First-principles data

crystal	case	functional	remark	thermochemical threshold at 0 K [eV]
gas-phase dissociative ionization e⁻ + SnMe3(GeH3) → SnMe2(GeH3) + CH3⁺ + 2 e⁻	-	PBE0-D3(BJ)//ωB97X-D3(BJ)	not checked against measurements	12.81
gas-phase dissociative electron attachment e⁻ + Ga(tBu)2 → Ga(tBu) + tBu⁻	-	PBE0-D3(BJ)//ωB97X-D3(BJ)	not checked against measurements	1.19
gas-phase dissociative ionization e⁻ + CuCp(PH3) → CuCp + PH3⁺ + 2 e⁻	-	r²SCAN-D4//ωB97X-D3(BJ)	not checked against measurements	11.85
dissociative ionization of gaseous Mo(OH)2 by electron impact to give Mo(OH) + OH⁺ + 2 e⁻	-	PBE0-D3(BJ)//ωB97X-D3(BJ)	not checked against measurements	17.11
gas-phase dissociative electron attachment e⁻ + Ge(O)Me2 → Ge(O)Me⁻ + CH3	-	B2GP-PLYP-D3(BJ)//ωB97X-D3(BJ)	not checked against measurements	0.78
gas-phase ion-pair formation e⁻ + SiH(NsBu2) → Si(NsBu2)⁺ + H⁻ + e⁻	-	r²SCAN-D4//ωB97X-D3(BJ)	not checked against measurements	8.29
the gas-phase dissociative electron attachment e⁻ + CF2BrI → CFBrI + F⁻	-	r²SCAN-D4//ωB97X-D3(BJ)	not checked against measurements	1.36
gas-phase dissociative electron attachment e⁻ + Mo(EtCp)(NO) → Mo(EtCp) + NO⁻	-	B2GP-PLYP-D3(BJ)//ωB97X-D3(BJ)	not checked against measurements; a ground state's spin is unsure; spin-contaminated	3.32
gas-phase dissociative electron attachment e⁻ + Si(OH)(OMe)3 → Si(OMe)3 + OH⁻	-	PBE0-D3(BJ)//ωB97X-D3(BJ)	not checked against measurements	4.06
the gas-phase dissociative ionization e⁻ + AlCl2(NH2) → AlCl(NH2) + Cl⁺ + 2 e⁻	-	CCSD(T)//ωB97X-D3(BJ)	not checked against measurements	18.00
the gas-phase dissociative ionization e⁻ + SiF3(acac) → SiF3⁺ + acac + 2 e⁻	acac: acetylacetonato	PBE0-D3(BJ)//ωB97X-D3(BJ)	not checked against measurements	13.85
gas-phase ion-pair formation e⁻ + Hf(NMe2)(OH)2 → Hf(NMe2)(OH)⁺ + OH⁻ + e⁻	-	CCSD(T)//ωB97X-D3(BJ)	not checked against measurements	9.84
gas-phase ion-pair formation e⁻ + SeH(OMe) → SeH⁻ + OCH3⁺ (rearranged) + e⁻	-	r²SCAN-D4//ωB97X-D3(BJ)	not checked against measurements	7.28
gas-phase dissociative electron attachment e⁻ + SiF2(NEt2) → SiF(NEt2) + F⁻	-	PBE0-D3(BJ)//ωB97X-D3(BJ)	not checked against measurements	1.28
the gas-phase dissociative ionization e⁻ + SnCl2(OH2) → SnCl2 + H2O⁺ + 2 e⁻	-	B2GP-PLYP-D3(BJ)//ωB97X-D3(BJ)	not checked against measurements	13.09
gas-phase ion-pair dissociation e⁻ + ClCO → CCl⁺ + O⁻ + e⁻	-	ωB97M-V//ωB97X-D3(BJ)	not checked against measurements	14.56
gas-phase dissociative electron attachment e⁻ + tBuNHNH2 → (CH3)3CNNH2 + H⁻	parent molecule: tert-butylhydrazine	PBE0-D3(BJ)//ωB97X-D3(BJ)	not checked against measurements	2.62
gas-phase dissociative electron attachment e⁻ + WOCl4(NCMe) → WCl4(NCMe)⁻ + O	NCMe: acetonitrile	B2GP-PLYP-D3(BJ)//ωB97X-D3(BJ)	not checked against measurements	4.36
gas-phase dissociative ionization e⁻ + SbH2Me → SbH2⁺ + CH3 + 2 e⁻	-	r²SCAN-D4//ωB97X-D3(BJ)	not checked against measurements	11.05
gas-phase dissociative electron attachment e⁻ + AlMe2(NEtMe) → AlMe(NEtMe)⁻ + CH3	-	ωB97M-V//ωB97X-D3(BJ)	not checked against measurements	2.62
gas-phase electron-impact dissociative ionization IrO4 + e⁻ → O⁺ + IrO3 + 2e⁻	-	ωB97M-V//ωB97X-D3(BJ)	not checked against measurements; unsure, as CCSD(T) disagrees; the double hybrid and the other functionals disagree	15.75
gas-phase dissociative electron attachment e⁻ + Ru(allyl)Cl(CO)2 → Ru(allyl)(CO)2 + Cl⁻	-	PBE0-D3(BJ)//ωB97X-D3(BJ)	not checked against measurements	-0.49
the gas-phase ion-pair formation e⁻ + B(OMe)2 → B(OMe)⁺ + OCH3⁻ + e⁻	-	B2GP-PLYP-D3(BJ)//ωB97X-D3(BJ)	not checked against measurements	11.01
the gas-phase dissociative ionization e⁻ + SnCl(NMe2) → SnCl + NMe2⁺ + 2 e⁻	-	PBE0-D3(BJ)//ωB97X-D3(BJ)	not checked against measurements; a ground state's spin is unsure; the ion is taken intact, though it has a lower isomer	11.36